Computed values

* O1 S3 Zn4 (P-43m): DFT (r2SCAN) volumetric mass density 4.47 g cm⁻³, energy above the lowest-energy combination of other phases 79 meV/atom, E_coh 3.27 eV atom⁻¹
* C3 Mo4 N3 Ta2 (P-62m): DFT (r2SCAN) volumetric mass density 10.90 g cm⁻³, energy above the lowest-energy combination of other phases 44 meV/atom, E_coh 6.91 eV atom⁻¹, D(EF) 0.16 per eV per atom
* beryllium diphosphide (BeP2) (Pna21): DFT (r2SCAN) volumetric mass density 2.39 g cm⁻³, energy above the lowest-energy combination of other phases 24 meV/atom, E_coh 3.90 eV atom⁻¹; vs experiment: BeP2 (phase not stated): density = 2.49 g/cm³
* Hf3BeB5 (P-62m): DFT-PBEsol volumetric mass density 10.91 g cm⁻³, energy above the lowest-energy combination of other phases -16 meV/atom, D(EF) 0.18 per eV per atom
* Hf7 N16 Sc8 Zn1 (R-3m): DFT (r2SCAN) volumetric mass density 8.64 g cm⁻³, energy above the lowest-energy combination of other phases 32 meV/atom, E_coh 6.84 eV atom⁻¹, D(EF) 0.18 per eV per atom
* Ir4 Ni1 W5 (P21/m): DFT (r2SCAN) volumetric mass density 19.96 g cm⁻³, energy above the lowest-energy combination of other phases 24 meV/atom, E_coh 7.52 eV atom⁻¹, D(EF) 0.55 per eV per atom
* ScHfN2 (P63/mmc): DFT (r2SCAN) volumetric mass density 9.11 g cm⁻³, energy above the lowest-energy combination of other phases 20 meV/atom, E_coh 7.11 eV atom⁻¹, D(EF) 0.17 per eV per atom
* Pb2Ta2O7 (Cmc21): DFT (r2SCAN) volumetric mass density 9.48 g cm⁻³, E_coh 6.26 eV atom⁻¹
* Cu3 Ta1 (P4/mmm): DFT (r2SCAN) volumetric mass density 11.69 g cm⁻³, energy above the lowest-energy combination of other phases 56 meV/atom, E_coh 4.86 eV atom⁻¹, D(EF) 0.46 per eV per atom
* B4 Hf2 N1 Zr1 (R-3m): DFT (r2SCAN) volumetric mass density 10.00 g cm⁻³, energy above the lowest-energy combination of other phases 47 meV/atom, E_coh 7.24 eV atom⁻¹, D(EF) 0.18 per eV per atom
* O1 Se1 Zr1 (P213): DFT (r2SCAN) volumetric mass density 6.19 g cm⁻³, energy above the lowest-energy combination of other phases 34 meV/atom, E_coh 6.31 eV atom⁻¹
* Pb1 Ra1 Sr2 Te4 (Cmmm): r2SCAN+rVV10 volumetric mass density 5.99 g cm⁻³, energy above the lowest-energy combination of other phases 31 meV/atom, E_coh 3.95 eV atom⁻¹
* Mg2 N1 Te1 (P63/mmc): DFT (r2SCAN) volumetric mass density 4.72 g cm⁻³, energy above the lowest-energy combination of other phases 181 meV/atom, E_coh 3.36 eV atom⁻¹, D(EF) 0.20 per eV per atom
* Cs8Te (I4/m): DFT (r2SCAN) volumetric mass density 2.16 g cm⁻³, energy above the lowest-energy combination of other phases 49 meV/atom, E_coh 1.22 eV atom⁻¹, D(EF) 0.82 per eV per atom
* zirconium(IV) nitride (Zr3N4) (Fd-3m): DFT (r2SCAN) volumetric mass density 5.74 g cm⁻³, energy above the lowest-energy combination of other phases 43 meV/atom, E_coh 6.94 eV atom⁻¹; vs experiment: Zr3N4 (phase not stated): density = 5.9 g/cm³
* Be16 Mg4 S3 Se17 (P-4m2): r2SCAN+rVV10 volumetric mass density 3.83 g cm⁻³, energy above the lowest-energy combination of other phases 41 meV/atom, E_coh 4.17 eV atom⁻¹
* LaAc3Si3 (R3c): HSEsol volumetric mass density 6.93 g cm⁻³
* In4 Ni3 Pd1 (P-6m2): r2SCAN+rVV10 volumetric mass density 8.73 g cm⁻³, energy above the lowest-energy combination of other phases 21 meV/atom, E_coh 4.01 eV atom⁻¹, D(EF) 0.43 per eV per atom
* Be1 Mg1 O4 Si1 (Pnma), spin-paired calculation: DFT (r2SCAN) volumetric mass density 3.02 g cm⁻³, E_coh 5.95 eV atom⁻¹
* C8 Mg1 Si8 (R-3m): DFT (r2SCAN) volumetric mass density 3.18 g cm⁻³, energy above the lowest-energy combination of other phases 31 meV/atom, E_coh 6.13 eV atom⁻¹
* Ba1 Bi2 O6 (P-31m): DFT (r2SCAN) volumetric mass density 6.88 g cm⁻³, E_coh 4.12 eV atom⁻¹
* Ac2 Be2 O5 (C2/c): DFT (r2SCAN) volumetric mass density 8.30 g cm⁻³, energy above the lowest-energy combination of other phases -3 meV/atom, E_coh 6.53 eV atom⁻¹
* monoclinic Lu2O3 (C2/m): DFT (r2SCAN) volumetric mass density 10.28 g cm⁻³, energy above the lowest-energy combination of other phases 43 meV/atom, E_coh 7.25 eV atom⁻¹; vs experiment: Lu2O3 (Ia-3): density = 9.42 g/cm³ (theoretical density)
* Be1 Mg1 S2 (Pna21): r2SCAN+rVV10 volumetric mass density 2.24 g cm⁻³, energy above the lowest-energy combination of other phases 68 meV/atom, E_coh 4.36 eV atom⁻¹